First-principles data

With r2SCAN, we obtain for orthorhombic YRu2Si (Cmcm, #63) a D_calc of 7.45 g/cm^3, a cohesive energy of the solid of 6.03 eV/atom and a total density of states (TDOS) at EF of 0.519 per eV per atom.
Calculations on rock-salt TiN (Fm-3m) with r2SCAN yield a D_calc of 5.42 g/cm^3, a ΔE vs. competing phases of -66 meV/atom, a cohesive energy of the solid of 6.67 eV/atom and a total density of states (TDOS) at EF of 0.41 per eV per atom. In the lab, TiN (Fm-3m) shows a density of 5.43 g/cm³ (theoretical density) and a cohesive energy of 6.62 eV per atom (NaCl type).
Calculations on orthorhombic ZrPd3Si3 (Cmcm, #63) with r2SCAN yield a D_calc of 7.79 g/cm^3, a ΔE vs. competing phases of 7 meV/atom, a cohesive energy of the solid of 5.30 eV/atom and a total density of states (TDOS) at EF of 0.26 per eV per atom.
With r2SCAN, we obtain for tetragonal Y2PdAl (P4/mmm, #123) a D_calc of 5.74 g/cm^3, a ΔE vs. competing phases of 45 meV/atom, a cohesive energy of the solid of 4.64 eV/atom and a total density of states (TDOS) at EF of 0.49 per eV per atom.
Calculations on hexagonal ScMoN2 (P63/mmc, #194) with r2SCAN yield a D_calc of 6.71 g/cm^3, a ΔE vs. competing phases of 131 meV/atom, a cohesive energy of the solid of 6.04 eV/atom and a total density of states (TDOS) at EF of 0.76 per eV per atom.
Calculations on orthorhombic Ga7VMo8O32 (Fmm2, #42) with r2SCAN+U yield a D_calc of 5.92 g/cm^3 and a ΔE vs. competing phases of 23 meV/atom.
With r2SCAN, we obtain for trigonal Rh2Cu (P-3m1, #164) a D_calc of 11.35 g/cm^3, a ΔE vs. competing phases of 48 meV/atom, a cohesive energy of the solid of 4.88 eV/atom and a total density of states (TDOS) at EF of 1.00 per eV per atom.
With r2SCAN+rVV10, we obtain for La3ScO6 (R-3) a D_calc of 5.66 g/cm^3, a ΔE vs. competing phases of 61 meV/atom and a cohesive energy of the solid of 7.14 eV/atom.
Calculations on monoclinic KAuHg (C2/m, #12) with r2SCAN yield a D_calc of 8.69 g/cm^3, a ΔE vs. competing phases of -3 meV/atom, a cohesive energy of the solid of 1.91 eV/atom and a total density of states (TDOS) at EF of 0.26 per eV per atom.
Calculations on GeSCl2 (Pnna) with r2SCAN+rVV10 yield a D_calc of 2.72 g/cm^3, a ΔE vs. competing phases of 8 meV/atom and a cohesive energy of the solid of 3.30 eV/atom.
Calculations on Zn3Al2S6 (R3) with r2SCAN yield a D_calc of 3.22 g/cm^3, a ΔE vs. competing phases of 25 meV/atom and a cohesive energy of the solid of 3.76 eV/atom.
With r2SCAN, we obtain for tetragonal HfV2Ga4 (I4/mmm, #139) a D_calc of 8.65 g/cm^3, a ΔE vs. competing phases of -41 meV/atom, a cohesive energy of the solid of 4.31 eV/atom and a total density of states (TDOS) at EF of 0.17 per eV per atom.
Calculations on monoclinic MnFeB2 (P21/m, #11) with r2SCAN yield a D_calc of 6.67 g/cm^3, a ΔE vs. competing phases of 23 meV/atom, a cohesive energy of the solid of 5.43 eV/atom and a total density of states (TDOS) at EF of 0.41 per eV per atom.
With r2SCAN+U, we obtain for monoclinic Li2FeScSi4O12 (C2, #5) a D_calc of 3.23 g/cm^3 and a ΔE vs. competing phases of 2 meV/atom.
With r2SCAN, we obtain for orthorhombic IrZnIn (Pnma, #62) a D_calc of 12.40 g/cm^3, a ΔE vs. competing phases of 73 meV/atom, a cohesive energy of the solid of 3.88 eV/atom and a total density of states (TDOS) at EF of 0.37 per eV per atom.
With r2SCAN, we obtain for tetragonal Pr2MgGe2 (P4/mbm, #127) a D_calc of 5.98 g/cm^3, a ΔE vs. competing phases of -29 meV/atom and a total density of states (TDOS) at EF of 0.35 per eV per atom.
Calculations on MAB phase Mn2AlB2 with r2SCAN yield a D_calc of 5.49 g/cm^3, a ΔE vs. competing phases of -12 meV/atom, a cohesive energy of the solid of 4.88 eV/atom and a total density of states (TDOS) at EF of 0.36 per eV per atom.
Calculations on tetragonal Y2NiIn8 (P4/mmm, #123) with r2SCAN yield a D_calc of 7.57 g/cm^3, a ΔE vs. competing phases of -2 meV/atom, a cohesive energy of the solid of 3.36 eV/atom and a total density of states (TDOS) at EF of 0.38 per eV per atom.
Calculations on cubic Sr3V5O12 (Ia-3d, #230) with r2SCAN+U yield a D_calc of 4.57 g/cm^3 and a ΔE vs. competing phases of 32 meV/atom.
Calculations on Mg15NbSi16O48 (Cm) with r2SCAN yield a D_calc of 4.08 g/cm^3, a ΔE vs. competing phases of 286 meV/atom and a cohesive energy of the solid of 5.80 eV/atom.
With r2SCAN+U, we obtain for tetragonal Ba8HfTi7O24 (I4mm, #107) a D_calc of 6.31 g/cm^3 and a ΔE vs. competing phases of 4 meV/atom.
Calculations on Mg5CdS6 (C2/m) with r2SCAN yield a D_calc of 3.26 g/cm^3, a ΔE vs. competing phases of 26 meV/atom and a cohesive energy of the solid of 3.79 eV/atom.
With r2SCAN, we obtain for monoclinic AgCdInS3 (Cc, #9) (no spin) a D_calc of 4.79 g/cm^3 and a cohesive energy of the solid of 3.16 eV/atom.
Calculations on monoclinic LaSc3Se6 (P21/m, #11) with r2SCAN+rVV10 yield a D_calc of 5.18 g/cm^3, a ΔE vs. competing phases of 30 meV/atom and a cohesive energy of the solid of 5.36 eV/atom.
Calculations on tetragonal CaIrIn5 (P4/mmm, #123) with r2SCAN yield a D_calc of 8.20 g/cm^3, a ΔE vs. competing phases of -8 meV/atom, a cohesive energy of the solid of 3.44 eV/atom and a total density of states (TDOS) at EF of 0.33 per eV per atom.
Calculations on orthorhombic Cu4TeSe5 (Pmmn, #59) with r2SCAN yield a D_calc of 6.15 g/cm^3, a ΔE vs. competing phases of 101 meV/atom, a cohesive energy of the solid of 3.11 eV/atom and a total density of states (TDOS) at EF of 0.64 per eV per atom.
With r2SCANh, we obtain for monoclinic BaLa7Ti8Sb8O48 (C2, #5) a D_calc of 5.45 g/cm^3 and a ΔE vs. competing phases of 42 meV/atom.
With r2SCAN, we obtain for orthorhombic GdVO3 (Pnma, #62) a D_calc of 7.40 g/cm^3 and a cohesive energy of the solid of 6.69 eV/atom. In experiments on GdVO3 (Pnma), the density is 7.41 g/cm³ (perovskite, from unit-cell volume).
With r2SCAN, we obtain for orthorhombic FeW23N48 (C222, #21) a D_calc of 5.58 g/cm^3, a ΔE vs. competing phases of 223 meV/atom and a cohesive energy of the solid of 6.03 eV/atom.
With r2SCAN, we obtain for monoclinic Nb3N2 (C2/m, #12) a D_calc of 8.21 g/cm^3, a ΔE vs. competing phases of 147 meV/atom, a cohesive energy of the solid of 6.78 eV/atom and a total density of states (TDOS) at EF of 0.47 per eV per atom.
With r2SCAN+rVV10, we obtain for Bi3GaO6 (Cmc21) a D_calc of 8.79 g/cm^3, a ΔE vs. competing phases of 58 meV/atom and a cohesive energy of the solid of 4.27 eV/atom.
With r2SCAN, we obtain for rhombohedral PbGe(BO3)2 (R-3, #148) a D_calc of 5.97 g/cm^3, a ΔE vs. competing phases of 17 meV/atom and a cohesive energy of the solid of 5.69 eV/atom.